Q: What does r2SCAN give for Zr3TaSi2 (space group Fmm2, #42)?
A: The ΔHf is -0.8 eV per atom.

Q: What does r2SCAN+rVV10 give for K4CdCl6 (space group R-3c)?
A: The ΔHf is -2.1 eV per atom.

Task: estimate the r2SCAN result for VF4 (space group P21/c).
Answer: ΔHf -3.1 eV per atom
Experimentally, it has a formation enthalpy of -1344 kJ/mol (298 K).

Task: estimate the r2SCAN+rVV10 result for Na2Cu(C3H2O3N3)4·6H2O (space group P-1, #2).
Answer: ΔHf -0.9 eV per atom

Task: estimate the r2SCAN+rVV10 result for C-type yttrium oxide (without spin polarization).
Answer: ΔHf -3.9 eV per atom
In experiments on Y2O3 (Ia-3), the formation enthalpy is -1900 kJ/mol (298 K).

Task: estimate the r2SCAN+rVV10 result for Na15Ba12PtAs16 (space group Cm, #8).
Answer: ΔHf -1.0 eV per atom

Task: estimate the HSE06 result for BaSrZnS3 (space group Pnma, #62).
Answer: ΔHf -1.9 eV per atom

Q: What does r2SCAN give for TiNiRh2 (space group P4/mmm, #123)?
A: The ΔHf is -0.6 eV per atom.

Q: What does HSE06 give for Ag2ZrTeO6 (space group R-3)?
A: The ΔHf is -1.5 eV per atom.

Q: What does r2SCAN give for ZrFe3 (space group P63/mmc, #194)?
A: The ΔHf is -0.1 eV per atom.

Task: estimate the r2SCAN result for Sc3Rh4Si4 (space group Immm, #71).
Answer: ΔHf -1.1 eV per atom

Q: What does r2SCAN+U give for Mn16O3SF24 (space group I-42m, #121)?
A: The ΔHf is -2.7 eV per atom.

Task: estimate the r2SCAN result for BaOTe (space group P4/nmm, #129) (without spin polarization).
Answer: ΔHf -1.7 eV per atom

Q: What does r2SCAN+rVV10 give for ordered Hf0.5Ti0.5N (space group P4/mmm, #123)?
A: The ΔHf is -2.0 eV per atom.

Q: What does HSE06+D3 give for ordered MgTe0.75Se0.25 (space group Pmm2, #25)?
A: The ΔHf is -1.1 eV per atom.

Q: What does r2SCAN+rVV10 give for cubic BaPbO3 (space group Pm-3m)?
A: The ΔHf is -2.0 eV per atom.